When an adlayer of Me-amd on Al/Cu-terminated η2-CuAl(001) (axes b < c < a) (1.23 nm² cell, Me-amd: N,N'-dimethylacetamidinate) is calculated with optB88-vdW//rev-vdW-DF2 (remark: not checked against measurements; the surface itself rearranges; at best metastable in rev-vdW-DF2; may be far too high, as forms that rebuild the surface were set aside), the average formation energy ΔE_form per adsorbed species at 4.9 adsorbates/nm², with gaseous CH₄, NH₃ and H₂ as references is 3.53 eV.
When an adlayer of Me-amd on Al/Cu-terminated θ-CuAl2(101) (1.41 nm² cell, Me-amd: N,N'-dimethylacetamidinate) is calculated with optB88-vdW//rev-vdW-DF2 (remark: not checked against measurements; the surface itself rearranges), the average formation energy ΔE_form per adsorbed species at 2.1 adsorbates/nm², with gaseous CH₄, NH₃ and H₂ as references is 2.71 eV and the average formation energy ΔE_form per adsorbed species at 2.8 adsorbates/nm², with gaseous CH₄, NH₃ and H₂ as references is 2.75 eV.
We ran r2SCAN+rVV10//rev-vdW-DF2 on the atomic-I-covered Al-terminated D023-ZrAl₃(110) surface (in-plane cell area 1.47 nm²) (remark: not checked against measurements) and found that its average formation energy per adsorbate at a coverage of 0.7 nm⁻², relative to gas-phase I2 is -2.12 eV, its average formation energy per adsorbate at a coverage of 2.0 nm⁻², relative to gas-phase I2 is -2.13 eV, its average formation energy per adsorbate at a coverage of 2.7 nm⁻², relative to gas-phase I2 is -2.03 eV, its average formation energy per adsorbate at a coverage of 4.1 nm⁻², relative to gas-phase I2 is -1.94 eV, its average formation energy per adsorbate at a coverage of 4.8 nm⁻², relative to gas-phase I2 is -1.87 eV and its average formation energy per adsorbate at a coverage of 5.4 nm⁻², relative to gas-phase I2 is -1.79 eV.